Simulation summary

We ran LAK on r²SCAN geometries on an O atom (bonded to 1 In and 2 Ga; 2.92 Å from the defect) at an O vacancy (charge 0; the missing O was bonded to 1 In and 2 Ga; nearest metals Ga at 1.6 Å, In at 1.7 Å, Ga at 1.9 Å, Ga at 3.0 Å and Ga at 3.4 Å) in amorphous indium-gallium oxide (1:2 In:Ga) (remark: such values missed their lab check; a learned potential made the glass) and found that its ¹⁷O quadrupolar coupling constant C_Q is 5.05 MHz. We ran HSE06 on r²SCAN geometries on an O atom (bonded to 2 In and 2 Zn at 1.98 to 2.37 Å) in amorphous In-Zn oxide (In:Zn = 1:3) (defect-free, quenched sample 6) (remark: such values missed their lab check; a learned potential made the glass) and found that its ¹⁷O quadrupolar coupling constant C_Q is -2.57 MHz. When an O atom (bonded to 1 Ga and 2 Zn; to 1 Ga and 3 Zn without the defect; 3.55 Å from the defect) at interstitial H (charge -1; as a hydroxyl; nearest metals In at 2.3 Å, Ga at 2.5 Å, Ga at 2.6 Å, Ga at 2.7 Å and Zn at 3.0 Å) in amorphous In-Ga-Zn oxide (In:Ga:Zn = 2:3:1) is calculated with r2SCAN meta-GGA (remark: such values missed their lab check; a learned potential made the glass; metals trap two of the electrons, and in HSE06 such forms are almost never as stable as charge +1; includes a lasting rearrangement of the glass), the ¹⁷O quadrupolar coupling constant C_Q is 4.43 MHz and the EFG asymmetry parameter η is 0.42. We ran r2SCAN meta-GGA on an O atom (bonded to 2 Ga; 2.38 Å from the defect) at interstitial H (charge -1; as a hydroxyl; nearest metals Zn at 2.5 Å, Ga at 2.5 Å, Zn at 2.6 Å, Ga at 2.8 Å and Ga at 3.0 Å) in amorphous gallium-zinc oxide (5:1 Ga:Zn) (remark: such values missed their lab check; a learned potential made the glass; metals trap two of the electrons) and found that its ¹⁷O quadrupolar coupling constant C_Q is 5.65 MHz and its EFG asymmetry parameter η is 0.62. When an O atom (bonded to 3 In and 1 Zn at 2.00 to 2.28 Å) in amorphous indium gallium zinc oxide with an atomic ratio of In:Ga:Zn = 2:1:3 (undefected host, quenched structure no. 7) is calculated with HSE06 on r²SCAN geometries (remark: such values missed their lab check; a learned potential made the glass), the ¹⁷O quadrupolar coupling constant C_Q is -1.90 MHz. When an O atom (bonded to 3 In and 1 Zn; 2.47 Å from the defect) at interstitial H (charge -1; as H on metal; nearest metals Zn at 1.7 Å, In at 1.9 Å, In at 2.2 Å, In at 2.8 Å and In at 3.2 Å) in amorphous indium gallium zinc oxide with an atomic ratio of In:Ga:Zn = 3:1:2 is calculated with LAK on r²SCAN geometries (remark: such values missed their lab check; a learned potential made the glass; usually not the lowest form at this charge; the sign means little, as η is near 1), the ¹⁷O quadrupolar coupling constant C_Q is 1.92 MHz. We ran HSE06 on r²SCAN geometries on an O atom (bonded to 4 In; to 3 In without the defect; 3.32 Å from the defect) at an O vacancy holding one H (charge +1; as H on metal; the missing O was bonded to 2 In and 1 Ga; nearest metals Ga at 2.0 Å, In at 2.3 Å, In at 2.7 Å, Zn at 3.7 Å and Ga at 3.8 Å) in amorphous indium gallium zinc oxide with an atomic ratio of In:Ga:Zn = 10:1:1 (remark: such values missed their lab check; a learned potential made the glass) and found that its ¹⁷O quadrupolar coupling constant C_Q is 5.81 MHz. When an O atom (bonded to 2 In and 1 Zn; 3.94 Å from the defect) at an O vacancy (charge +2; the missing O was bonded to 4 Zn; nearest metals Zn at 2.3 Å, Zn at 2.4 Å, Zn at 2.4 Å, Zn at 3.3 Å and Zn at 3.4 Å) in non-crystalline InGaZnO4 is calculated with r2SCAN meta-GGA (remark: such values missed their lab check; a learned potential made the glass), the ¹⁷O quadrupolar coupling constant C_Q is 2.46 MHz and the EFG asymmetry parameter η is 0.04. When an O atom (bonded to 4 Zn; 3.46 Å from the defect) at an O vacancy (charge +2; the missing O was bonded to 4 Zn; nearest metals Zn at 2.1 Å, Zn at 2.6 Å, Zn at 2.7 Å, Zn at 2.8 Å and Zn at 3.4 Å) in amorphous gallium-zinc oxide (1:5 Ga:Zn) is calculated with LAK on r²SCAN geometries (remark: such values missed their lab check; a learned potential made the glass), the ¹⁷O quadrupolar coupling constant C_Q is -1.97 MHz. When an O atom (bonded to 2 In and 2 Ga; to 2 In and 1 Ga without the defect; 2.53 Å from the defect) at an O vacancy holding two H (charge 0; as two H on metals; the missing O was bonded to 2 In and 2 Ga; nearest metals In at 1.9 Å, Ga at 2.1 Å, In at 2.1 Å, Ga at 2.9 Å and Ga at 3.4 Å) in amorphous In-Ga oxide (In:Ga = 2:1) is calculated with HSE06 on r²SCAN geometries (remark: such values missed their lab check; a learned potential made the glass; includes a lasting rearrangement of the glass), the ¹⁷O quadrupolar coupling constant C_Q is 4.28 MHz. We ran HSE06 on r²SCAN geometries on an O atom (bonded to 3 In and 1 Ga; 3.02 Å from the defect) at an O vacancy with one H 2.0 Å away (charge -1; as H on metal; the missing O was bonded to 3 In and 1 Ga; the metals nearest to the vacant site are Ga at 1.8 Å, In at 1.8 Å, In at 2.2 Å, In at 2.4 Å and Ga at 3.8 Å) in amorphous indium gallium zinc oxide with an atomic ratio of In:Ga:Zn = 3:2:1 (remark: such values missed their lab check; a learned potential made the glass; it may ionize in a larger cell; metals trap two of the electrons, and in HSE06 such forms are almost never as stable as charge +1) and found that its ¹⁷O quadrupolar coupling constant C_Q is 3.21 MHz. We ran HSE06 on r²SCAN geometries on an O atom (bonded to 2 Ga and 1 Zn at 1.86 to 2.01 Å) in amorphous gallium-zinc oxide (1:2 Ga:Zn) (undefected host, quenched structure no. 7) (remark: such values missed their lab check; a learned potential made the glass) and found that its ¹⁷O quadrupolar coupling constant C_Q is 6.39 MHz. When an O atom (bonded to 3 In at 2.10 to 2.17 Å) in amorphous indium-gallium oxide (3:1 In:Ga) (undefected host, quenched structure no. 7) is calculated with r2SCAN meta-GGA (remark: such values missed their lab check; a learned potential made the glass), the ¹⁷O quadrupolar coupling constant C_Q is 4.87 MHz and the EFG asymmetry parameter η is 0.40. We ran r2SCAN meta-GGA on an O atom (neighbours Zn at 1.91 Å (which has 4 O), Zn at 1.95 Å (3 O), Zn at 2.04 Å (4 O), Zn at 2.07 Å (4 O); 2.75 Å from the defect) at an O vacancy with one H 2.2 Å away (charge -1; as H on metal; the missing O was bonded to 2 Ga and 2 Zn; the metals nearest to the vacant site are Ga at 1.4 Å, Ga at 1.6 Å, Zn at 2.1 Å, Zn at 2.6 Å and Zn at 2.7 Å) in amorphous Ga-Zn oxide (Ga:Zn = 1:1) (remark: such values missed their lab check; a learned potential made the glass; metals trap two of the electrons) and found that its ¹⁷O quadrupolar coupling constant C_Q is 2.32 MHz and its EFG asymmetry parameter η is 0.76. When an O atom (bonded to 2 In and 2 Zn at 2.02 to 2.30 Å) in amorphous In-Ga-Zn oxide (In:Ga:Zn = 5:1:6) (defect-free, quenched sample 5) is calculated with r2SCAN meta-GGA (remark: such values missed their lab check; a learned potential made the glass), the ¹⁷O quadrupolar coupling constant C_Q is -2.59 MHz and the EFG asymmetry parameter η is 0.24. We ran LAK on r²SCAN geometries on an O atom (bonded to 3 Ga; 3.92 Å from the defect) at interstitial H (charge +1; as a hydroxyl; nearest metals Ga at 2.4 Å, Ga at 2.5 Å, Ga at 2.6 Å, Ga at 2.8 Å and Ga at 3.1 Å) in amorphous indium-gallium oxide (1:5 In:Ga) (remark: such values missed their lab check; a learned potential made the glass; includes a lasting rearrangement of the glass) and found that its ¹⁷O quadrupolar coupling constant C_Q is 5.36 MHz. We ran r2SCAN meta-GGA on an O atom (bonded to 2 Ga and 1 Zn; to 3 Ga and 1 Zn without the defect; 3.19 Å from the defect) at an O vacancy holding two H (charge +2; as one H on metal and a hydroxyl; the missing O was bonded to 2 Ga and 1 Zn; nearest metals Ga at 1.6 Å, Zn at 2.7 Å, Ga at 2.8 Å, Ga at 2.8 Å and Ga at 3.1 Å) in amorphous indium gallium zinc oxide with an atomic ratio of In:Ga:Zn = 1:2:1 (remark: such values missed their lab check; a learned potential made the glass) and found that its ¹⁷O quadrupolar coupling constant C_Q is 5.99 MHz and its EFG asymmetry parameter η is 0.07. When an O atom (bonded to 1 In and 2 Zn; 3.73 Å from the defect) at an O vacancy holding one H (charge +1; as H on metal; the missing O was bonded to 4 In; nearest metals In at 2.1 Å, In at 2.2 Å, In at 2.4 Å, In at 2.8 Å and Zn at 3.7 Å) in amorphous indium-zinc oxide (2:1 In:Zn) is calculated with HSE06 on r²SCAN geometries (remark: such values missed their lab check; a learned potential made the glass; the structure isn't a minimum in HSE06), the ¹⁷O quadrupolar coupling constant C_Q is 4.48 MHz. When an O atom (bonded to 1 In and 3 Ga; 2.39 Å from the defect) at an O vacancy with one H 3.0 Å away (charge +1; as H on metal; the missing O was bonded to 2 In and 2 Ga; the metals nearest to the vacant site are In at 2.2 Å, Ga at 2.4 Å, Ga at 2.4 Å, In at 2.8 Å and Ga at 3.4 Å) in amorphous indium-gallium oxide (1:1 In:Ga) is calculated with HSE06 on r²SCAN geometries (remark: such values missed their lab check; a learned potential made the glass; the sign means little, as η is near 1), the ¹⁷O quadrupolar coupling constant C_Q is 4.69 MHz. When an O atom (bonded to 1 Ga and 2 Zn; 3.61 Å from the defect) at an O vacancy holding one H (charge +1; as H on metal; the missing O was bonded to 2 Ga and 1 Zn; nearest metals Ga at 1.8 Å, Ga at 1.8 Å, Zn at 2.6 Å, Zn at 3.2 Å and Ga at 3.4 Å) in amorphous indium gallium zinc oxide with an atomic ratio of In:Ga:Zn = 1:3:6 is calculated with LAK on r²SCAN geometries (remark: such values missed their lab check; a learned potential made the glass), the ¹⁷O quadrupolar coupling constant C_Q is 3.92 MHz. When an O atom (bonded to 2 Ga and 1 Zn; 1.97 Å from the defect) at interstitial H (charge +1; as a hydroxyl; nearest metals Ga at 2.4 Å, Zn at 2.4 Å, Ga at 2.6 Å, Ga at 3.1 Å and Ga at 3.3 Å) in amorphous gallium-zinc oxide (2:1 Ga:Zn) is calculated with HSE06 on r²SCAN geometries (remark: such values missed their lab check; a learned potential made the glass), the ¹⁷O quadrupolar coupling constant C_Q is -4.90 MHz. When an O atom (bonded to 2 Ga and 2 Zn; 3.67 Å from the defect) at an O vacancy holding one H (charge +1; as H on metal; the missing O was bonded to 3 Ga and 1 Zn; nearest metals Ga at 1.8 Å, Ga at 2.0 Å, Ga at 2.4 Å, Zn at 2.6 Å and Ga at 3.6 Å) in amorphous In-Ga-Zn oxide (In:Ga:Zn = 1:4:1) is calculated with LAK on r²SCAN geometries (remark: such values missed their lab check; a learned potential made the glass), the ¹⁷O quadrupolar coupling constant C_Q is -2.16 MHz. When an O atom (bonded to 3 Ga; 2.67 Å from the defect) at an O vacancy with one H 3.0 Å away (charge -1; as H on metal; the missing O was bonded to 3 Ga; the metals nearest to the vacant site are Ga at 1.5 Å, Ga at 1.8 Å, Ga at 2.3 Å, Ga at 3.2 Å and Ga at 3.5 Å) in non-crystalline Ga2O3 is calculated with HSE06 on r²SCAN geometries (remark: such values missed their lab check; a learned potential made the glass; metals trap two of the electrons), the ¹⁷O quadrupolar coupling constant C_Q is 6.76 MHz. When an O atom (neighbours In at 2.10 Å (which has 5 O), In at 2.11 Å (5 O), In at 2.14 Å (5 O); 1.68 Å from the defect) at an O vacancy (charge +2; the missing O was bonded to 3 In and 1 Zn; nearest metals In at 2.2 Å, In at 2.3 Å, Zn at 2.7 Å, In at 2.7 Å and In at 3.4 Å) in amorphous indium-zinc oxide (5:1 In:Zn) is calculated with r2SCAN meta-GGA (remark: such values missed their lab check; a learned potential made the glass), the ¹⁷O quadrupolar coupling constant C_Q is 5.21 MHz and the EFG asymmetry parameter η is 0.21. When an O atom (bonded to 3 In and 1 Ga at 1.93 to 2.24 Å) in amorphous indium gallium zinc oxide with an atomic ratio of In:Ga:Zn = 4:1:1 (undefected host, quenched structure no. 5) is calculated with HSE06 on r²SCAN geometries (remark: such values missed their lab check; a learned potential made the glass; the sign means little, as η is near 1), the ¹⁷O quadrupolar coupling constant C_Q is 1.80 MHz. We ran HSE06 on r²SCAN geometries on an O atom (bonded to 3 In and 1 Zn; 2.68 Å from the defect) at an O vacancy with one H 3.7 Å away (charge +1; as H on metal; the missing O was bonded to 3 In and 1 Zn; the metals nearest to the vacant site are Zn at 1.6 Å, In at 2.1 Å, In at 2.6 Å, Zn at 3.0 Å and In at 3.0 Å) in amorphous indium gallium zinc oxide with an atomic ratio of In:Ga:Zn = 5:1:3 (remark: such values missed their lab check; a learned potential made the glass) and found that its ¹⁷O quadrupolar coupling constant C_Q is 1.82 MHz. When an O atom (bonded to 3 In; 3.82 Å from the defect) at an O vacancy with one H 4.2 Å away (charge -1; as H on metal; the missing O was bonded to 2 In and 2 Zn; the metals nearest to the vacant site are In at 1.6 Å, Zn at 2.0 Å, Zn at 2.5 Å, In at 3.1 Å and Zn at 3.3 Å) in amorphous In-Zn oxide (In:Zn = 1:2) is calculated with r2SCAN meta-GGA (remark: such values missed their lab check; a learned potential made the glass; it may ionize in a larger cell; metals trap two of the electrons, and in HSE06 such forms are almost never as stable as charge +1; the sign means little, as η is near 1), the ¹⁷O quadrupolar coupling constant C_Q is 3.42 MHz and the EFG asymmetry parameter η is 0.95. When an O atom (bonded to 2 In and 2 Zn; 3.16 Å from the defect) at interstitial H (charge -1; as a hydroxyl; nearest metals In at 2.2 Å, Zn at 2.3 Å, Zn at 2.3 Å, Zn at 2.5 Å and Zn at 2.8 Å) in amorphous indium-zinc oxide (1:1 In:Zn) is calculated with r2SCAN meta-GGA (remark: such values missed their lab check; a learned potential made the glass; it may ionize in a larger cell; metals trap two of the electrons, and in HSE06 such forms are almost never as stable as charge +1), the ¹⁷O quadrupolar coupling constant C_Q is -2.25 MHz and the EFG asymmetry parameter η is 0.32. We ran HSE06 on r²SCAN geometries on an O atom (bonded to 3 In and 1 Ga; 3.02 Å from the defect) at an O vacancy holding one H (charge -1; as H on metal; the missing O was bonded to 4 In; nearest metals In at 2.2 Å, In at 2.3 Å, In at 2.5 Å, In at 2.6 Å and Ga at 3.5 Å) in amorphous indium gallium zinc oxide with an atomic ratio of In:Ga:Zn = 3:1:1 (remark: such values missed their lab check; a learned potential made the glass; it may ionize in a larger cell; metals trap two of the electrons, and in HSE06 such forms are almost never as stable as charge +1; the sign means little, as η is near 1) and found that its ¹⁷O quadrupolar coupling constant C_Q is -0.89 MHz. We ran LAK on r²SCAN geometries on an O atom (bonded to 1 In and 2 Zn; 3.26 Å from the defect) at interstitial H (charge -1; as a hydroxyl; nearest metals Zn at 2.2 Å, In at 2.4 Å, Zn at 2.4 Å, Zn at 2.7 Å and Zn at 3.0 Å) in amorphous indium gallium zinc oxide with an atomic ratio of In:Ga:Zn = 1:1:2 (remark: such values missed their lab check; a learned potential made the glass; it may ionize in a larger cell; metals trap two of the electrons, and in HSE06 such forms are almost never as stable as charge +1) and found that its ¹⁷O quadrupolar coupling constant C_Q is 4.52 MHz.